At the LAK level, titanium indium silicide (Ti2InSi) (space group P4/mmm, tetragonal) shows a volume per atom of 17.3 Å^3/atom.